Within HSE06, GaSiPN4 [R3] is found to have a theoretical E_gap of 5.7 eV. Y2SnTe4 [P4/mmm] was studied in HSE06, where its theoretical E_gap equals 0.0 eV.